Calculated properties

Task: estimate the r2SCAN meta-GGA result for the (001) face of In(SeO3)(OH) [P-1, #2] (2 O termination above Se).
Answer: E_surf 0.30 J/m²